Computed values

Within LAK on r²SCAN geometries, a Ga atom (neighbours O at 1.84, 1.84, 1.86 and 1.90 Å; nearest metal Zn at 3.08 Å; 3.13 Å from the defect) at an O vacancy (charge +2; the missing O was bonded to 1 Ga and 2 Zn; nearest metals Ga at 2.0 Å, Zn at 2.1 Å, Zn at 2.7 Å, Ga at 3.1 Å and Ga at 3.1 Å) in amorphous InGaZnO4 (cooled at 3 K/ps) (remark: such values missed their lab check; a learned potential made the glass; the structure isn't a minimum in HSE06; includes a lasting rearrangement of the glass; the sign means little, as η is near 1) is found to have a NQCC C_Q for Ga-71 of -10.5 MHz and an asymmetry ηQ of the quadrupole coupling tensor of 0.94. Within r²SCAN, a Ga atom (bonded to 5 O; 3.21 Å from the defect) at an O vacancy (charge +2; the missing O was bonded to 4 Ga; nearest metals Ga at 1.9 Å, Ga at 2.1 Å, Ga at 2.4 Å, Ga at 2.6 Å and Ga at 3.1 Å) in amorphous Ga2O3 (remark: such values missed their lab check; a learned potential made the glass) is found to have a NQCC C_Q for Ga-71 of -15.5 MHz and an asymmetry ηQ of the quadrupole coupling tensor of 0.39. Within r²SCAN, a Ga atom (neighbours O at 1.83, 1.84 and 1.84 Å; H at 1.68 Å; nearest metal Zn at 3.01 Å; 1.68 Å from the defect) at an O vacancy holding one H (charge -1; as H on metal; the missing O was bonded to 2 Ga and 1 Zn; nearest metals Zn at 1.6 Å, Ga at 1.8 Å, Zn at 3.0 Å, Ga at 3.2 Å and Zn at 3.3 Å) in a-Ga-Zn-O (cation ratio Ga:Zn = 1:2) (remark: such values missed their lab check; a learned potential made the glass; metals trap two of the electrons, and in HSE06 such forms are almost never as stable as charge +1) is found to have a NQCC C_Q for Ga-71 of 14.3 MHz and an asymmetry ηQ of the quadrupole coupling tensor of 0.39. A Ga atom (bonded to 5 O at 1.87 to 2.00 Å) (the higher in coupling of 2 such) in amorphous In-Ga-Zn-O (In:Ga:Zn = 1:3:2) (quenched, defect-free, sample ID 7) was studied in HSE06 on r²SCAN geometries (remark: such values missed their lab check; a learned potential made the glass), where its NQCC C_Q for Ga-71 equals -7.5 MHz. A Ga atom (bonded to 4 O at 1.82 to 1.89 Å) (the lower in coupling of 2 such) in amorphous In-Ga-Zn-O (In:Ga:Zn = 2:2:1) (quenched, defect-free, sample ID 7) was studied in HSE06 on r²SCAN geometries (remark: such values missed their lab check; a learned potential made the glass), where its NQCC C_Q for Ga-71 equals -10.1 MHz.